Computed values

Calculations on the etch step (*Ge)2(*GeI)GeI + I2(g) → (*Ge)(*GeI)GeI2 + *GeI (I2 breaking the Ge-Ge back bond) on iodine-passivated Ge(100)-2×1 surface with one iodine atom on each dimer atom (1.28 nm² cell) with RPBE//r2SCAN+rVV10 (remark: not checked against measurements) yield an adsorption energy before reaction (negative if bound) of 0.07 eV and a reaction energy (from the separated reactants to the product) of 2.98 eV.
With HISS, we obtain for N in an interstitial position (N_i) in diamond (carbon) (net spin 0 μB at charge +1 and 1 μB at charge 0) (remark: this method missed its lab check) a transition level above valence band (+1/0) of 0.92 eV and a transition level below conduction band (+1/0) of 5.10 eV.
With transition-state theory on RPBE with r2SCAN+rVV10's prefactor, we obtain for an adsorbed Sn monomer on TiN(111) with a full NH overlayer that continues the N sublattice (remark: the same calculation in r2SCAN+rVV10 missed its lab check on barriers; an idealized termination) a rate per path of hopping in the easiest direction (25 °C) of 34000 s⁻¹, a rate per path of hopping in the easiest direction (100 °C) of 1.4e+06 s⁻¹, a rate per path of hopping in the easiest direction (250 °C) of 1e+08 s⁻¹ and a rate per path of hopping in the easiest direction (400 °C) of 1.1e+09 s⁻¹.
Calculations on an extra Pd atom in amorphous Si3N4 (mean over cells' lowest sites) with HSE06 on r2SCAN geometries (remark: not checked against measurements; a learned potential made the glass; the guest binds to a flaw of the glass in some cells; charge or spin leaves the guest in some cells) yield a transition level above valence band (0/-1) of 2.94 eV.
With HISS, we obtain for a complex of H in an interstitial position and Hf-site W (H_i–W_Hf) in monoclinic hafnium oxide (P2_1/c) (net spin 1 μB at charge 0 and 2 μB at charge -1) (remark: this method missed its lab check) a transition level above valence band (0/-1) of 5.22 eV and a transition level below conduction band (0/-1) of 1.36 eV.
With LC-ωPBE-D3(BJ)/SMD//B3LYP-D4, we obtain for the aqueous cleavage of the Ge-Ge bond of GeH2-Ge on an edge of a ten-atom cage cut from germanium and capped with H, as on a (100) face (a cluster model of germanium) by HF2⁻ (3 further explicit waters, etchant at 1 mol/L, direct path with no adduct) (remark: this method missed its lab check) a Gibbs energy of the reactant complex relative to the separated reactants (25 °C) of 23.7 kJ/mol, a Gibbs energy of the intermediate relative to the separated reactants (with the bond broken and a new group on the center, 25 °C) of 156.6 kJ/mol, a Gibbs energy of the second transition state relative to the separated reactants (H transfer, 25 °C) of 152.0 kJ/mol and a Gibbs energy of the product complex relative to the separated reactants (25 °C) of 48.3 kJ/mol.
Calculations on initially bare Ag(100), after adsorbing 6.0 F per nm² (1.33 nm² cell) with r2SCAN+rVV10 (remark: from a provisional projection) yield a mean F-Ag ICOHP (added F bonded to 4 Ag) of -0.62 eV and a mean F-Ag bond order ICOBI (added F bonded to 4 Ag) of 0.09.
Calculations on an O dangling bond (backed by three Hf) with F in place of the O near the interface of amorphous HfO2 on monolayer MoS2 (2.0 Å into the amorphous HfO2 from interface 1) with r2SCAN+rVV10 (remark: one site in one model; not checked against measurements) yield a passivation reaction energy (negative if exothermic) exchanging atoms with F2 molecules and O2 molecules (Fermi level at mid-gap of monolayer MoS2) of -2.02 eV.
Calculations on As in place of one Si atom 0.4 Å below the Si-terminated ZrSi2(021) surface (axes c < a < b) with r2SCAN+rVV10 on rescaled rev-vdW-DF2 geometries (remark: the same calculation in rev-vdW-DF2 missed its lab check on pure metals) yield a substitution energy (As taken from gaseous AsH3 minus 3/2 H2, Si returned to solid Si) of -1.88 eV and a segregation energy (from the like site 5.3 Å deep, negative if this site is favored) of -1.00 eV.
Calculations on the protolytic elimination of HCl from Sn(CH3O)Cl3 + CH3OH to form Sn(CH3O)2Cl2 in the gas phase with transition-state theory with Eckart tunneling on CCSD(T)//ωB97X-D3(BJ) (remark: the same calculation in ωB97M-V missed its lab check on rates; its basis overbinds saddles with such heavy atoms, so the barrier is probably too low) yield a log10 of the rate constant in cm³ molecule⁻¹ s⁻¹ (100 °C, high-pressure limit) of -20.7, a log10 of the rate constant in cm³ molecule⁻¹ s⁻¹ (200 °C, high-pressure limit) of -19.4, a log10 of the rate constant in cm³ molecule⁻¹ s⁻¹ (300 °C, high-pressure limit) of -18.6 and a log10 of the rate constant in cm³ molecule⁻¹ s⁻¹ (400 °C, high-pressure limit) of -18.0.
Calculations on the solution-phase equilibrium [Ti(C6H7O7)(OH)(H2O)3]²⁺ ⇌ [Ti(C6H6O7)(OH)(H2O)2]⁺ + H⁺ + H2O (solvent: water) (ligand, in any protonation state: citrate) with LC-ωPBE-D3(BJ)/SMD//B3LYP-D4 with no outer waters and a literature proton hydration energy (remark: the same calculation in ωB97M-V/SMD missed its lab check; the method's mean absolute error on like measurements is 4.1 log units) yield a pKa at 25 °C of -8.4.
With detailed balance with unit sticking on rev-vdW-DF2, we obtain for Ru(chd)(CO)3 adsorbed on Ru(10-15) (chd: 1,3-cyclohexadiene) (remark: this method missed its lab check on binding energies; some starts fell apart, so it may be short-lived) a log10 of the desorption rate constant in s⁻¹ (200 °C) of -27.5, a log10 of the desorption rate constant in s⁻¹ (300 °C) of -19.3 and a log10 of the desorption rate constant in s⁻¹ (400 °C) of -13.6.
Calculations on a polar o-phase (Pca21) ZrO2 (010) film with 6 layers of metal ions and vacuum on both sides (polar axis c, with 1 × (O replaced by 2 F) on each face per 27 Å² cell) with r2SCAN+rVV10 (remark: not checked against measurements; the bare film is only metastable) yield an energy change from the bare film (per O replaced by 2 F, taking up HF and giving off H2O, negative if favorable) of -2.668 eV and a change in ionisation energy from the bare film (from the bulk band edge, mean of both faces) of 1.21 eV.
Calculations on the etch step (*O)2SiF2 + HCl(g) → (*O)SiClF2 + *OH (HCl breaking the Si-O back bond; once the site has reacted with 1 HF) on α-cristobalite SiO2 (101) slab, NH2 coverage 4.9 nm⁻² (1.63 nm² cell) with r2SCAN+rVV10 (remark: not checked against measurements; a proton is already shared or passed in the adsorbed state; the surface is metastable, as it has a lower form) yield an adsorption energy before reaction (negative if bound) of -0.70 eV.
Calculations on Ga-site Ca (Ca_Ga) in monoclinic GaAl7N8 (Cm) (an ordered alloy) with DD-RSH-CAM (remark: a lower state may be missing; this method missed its lab check) yield a transition level above valence band (+2/+1) of 0.43 eV, a transition level below conduction band (+2/+1) of 5.55 eV, a transition level above valence band (+1/0) of 1.04 eV, a transition level below conduction band (+1/0) of 4.95 eV, a transition level above valence band (0/-1) of 1.67 eV and a transition level below conduction band (0/-1) of 4.32 eV.
With r2SCAN, we obtain for S on the Zn site (S_Zn) in zincblende zinc sulfide (in its lowest form at each charge) (remark: not checked against measurements) a lowest principal value of the elastic dipole (positive if it expands the crystal) (charge -1, Fermi level at the valence band top) of 3.1 eV, a middle principal value of the elastic dipole (positive if it expands the crystal) (charge -1, Fermi level at the valence band top) of 4.4 eV and a highest principal value of the elastic dipole (positive if it expands the crystal) (charge -1, Fermi level at the valence band top) of 8.4 eV.
With r2SCAN, we obtain for Sb-substituted InGaZnO4 (R3m, 25% of the Zn sublattice, 3.1×10²¹ cm⁻³) (crystal with Ga and Zn in separate layers, periodic array of neutral dopants, at the undoped r2SCAN lattice, site symmetry 1, no spin-orbit coupling) (remark: not checked against measurements; the host is distorted throughout the cell; another form is close in energy, and other methods may prefer it) a Fermi level above the conduction band edge (undoped host with as many electrons in rigid bands) of 1.979 eV and a density of states at the Fermi level (undoped host with as many electrons in rigid bands) of 3.4e+21 per eV per cm³.
Calculations on the gas-phase reaction of platinum acetylacetonate, Pt(acac)2, with NH2 to form Pt(CH3C(O)CHC(CH2)O)(acac) and NH3 (acac: acetylacetonate) with ωB97M-V//ωB97X-D3(BJ) (remark: this method missed its lab check on transition metals' reaction enthalpies) yield a reaction enthalpy at 298 K of -51.7 kJ/mol, a Gibbs energy of reaction at 100 °C and 1 bar of -54.2 kJ/mol, a Gibbs energy of reaction at 200 °C and 1 bar of -55.2 kJ/mol, a Gibbs energy of reaction at 300 °C and 1 bar of -56.3 kJ/mol and a Gibbs energy of reaction at 400 °C and 1 bar of -57.5 kJ/mol.
Calculations on interstitial Co in zinc-blende InAs (F-43m) with HSE06 (remark: a lower state may be missing; a charge may not be stable; a further charge may be stable; this method missed its lab check) yield a highest stable charge of 2 e.
With r2SCAN+rVV10, we obtain for the reaction Nb-O + HF → Nb-F + H-O of one molecule with one Nb-O bond in non-crystalline Nb2O5 (at one 2 Å bond picked as typical, with the attacked Nb bonded to 6 O, and the leaving O to 2 Nb at an angle of 163° to the bond, with the molecule beside it, before it reacts) (remark: a learned potential made the glass; other bonds change too) a Bader charge of the attacked Nb of 2.88 e, a Bader charge of the leaving O of -1.13 e, a Bader charge of the molecule's F of -0.80 e and a Bader charge of the transferred H of 0.73 e.
With PBEsol ΔSCF on HSE06 geometries, we obtain for a Si atom (bonded to 2 O at 1.65 Å, 1 B at 1.98 Å and 1 Si at 2.41 Å; bonded to the added B; 0.5 Å into the amorphous SiO2 from the interface) at a Si dangling bond (backed by three Si, a centre of the Pb family) with B in place of the Si (charge 0; 1.2 Å into the Si from the interface) in a stack of model structure 3 for the SiO2-on-Si(001) system (remark: atoms' shifts narrowly missed their lab check; one small model of the interface; the frozen core made Si's shifts 12% too large in test molecules; includes this model's interface dipole) a core-level Si 2p binding-energy shift (relative to the mean line inside the Si without the defect) of 1.50 eV, an initial-state part of the Si 2p shift (relative to the mean line inside the Si without the defect) of 0.81 eV and a final-state (screening) part of the Si 2p shift (relative to the mean line inside the Si without the defect) of 0.69 eV.
Calculations on a complex of Al-site Ga and Al-site B (Ga_Al–B_Al) in w-aluminum nitride (charge 0, atom: Ga with 4 N at 1.92 to 1.99 Å, part of the defect) with PBEsol ΔSCF on r2SCAN geometries (remark: such values missed their lab check, which had only other elements) yield a core-level Ga 2p binding-energy shift (relative to Ga on Al's site at charge 0) of 0.00 eV.
Calculations on one triplet O2 molecule in non-crystalline SiOₓ of composition x = 1.5 (Si44O66 cell) (at one cell's lowest site, centred 3.03 Å from the nearest atom of the undisturbed glass, closest contact O to O 3.10 Å) with r2SCAN+rVV10 (remark: not checked against measurements; the glass is a bond-switching model; the search can miss sites where the gas takes an electron or reacts) yield a solution energy (from the free gas, negative if bound) of -0.29 eV and a zero-point correction to the solution energy of 0.02 eV.
Calculations on Ga-site Bi (Bi_Ga) in cubic Ga7AlAs8 (F-43m) (an ordered alloy, on the 4a site with 4 As neighbours at a mean 2.46 Å, in the growth that favours it most, with chemical potentials relative to the elements of 0 eV for Bi and -0.85 eV for Ga) with r2SCAN with HSE06 band edges (remark: not checked against measurements) yield a formation energy with Fermi level at valence band top (charge +2) of 0.67 eV, a formation energy with Fermi level at valence band top (charge +1) of 0.96 eV, a formation energy with Fermi level at valence band top (charge 0) of 1.79 eV, a formation energy with Fermi level at valence band top (charge -1) of 3.89 eV and a formation energy with Fermi level in mid gap of 1.70 eV.